DFT results

- CFeIrMgRu in Pmmm, orthorhombic: LDA (remark: not the ground state) density of states within about 0.2 eV of the Fermi level 0.881 states/eV per atom, spin polarisation near the Fermi level -41.47 %, largest spin moment on one atom 0.962 μB
- Ni$_{2}$Ag$_{6}$In intermetallic in Immm, orthorhombic: r2SCAN+rVV10 density of states within about 0.2 eV of the Fermi level 0.353 states/eV per atom
- famatinite-type Cu$_{3}$SbSe$_{4}$, -0.75% biaxial strain parallel to (110): PBEsol density of states within about 0.2 eV of the Fermi level 0.320 states/eV per atom, energy relative to the unstrained cell 0.831 meV/atom, mean in-plane stress, positive in tension -0.732 GPa
- Sc$_{4}$Ir$_{3}$ intermetallic in R$\bar{3}$m, rhombohedral: vdW-DF2 density of states within about 0.2 eV of the Fermi level 0.556 states/eV per atom
- LaCoO3 in R-3c, +1% biaxial strain in the (0001) plane, other dimensions held: LDA density of states within about 0.2 eV of the Fermi level 0.678 states/eV per atom
- TiPd2Ag4 in C2/m, -0.5% uniaxial strain along [010]: r2SCAN density of states within about 0.2 eV of the Fermi level 0.443 states/eV per atom
- Rh4Ni2Pd3 in Immm: PBEsol density of states within about 0.2 eV of the Fermi level 1.675 states/eV per atom, spin polarisation near the Fermi level -2.46 %, largest spin moment on one atom 0.769 μB
- BaFGaGe in P4/nmm, tetragonal: SCAN (remark: doubtful) density of states within about 0.2 eV of the Fermi level 0.101 states/eV per atom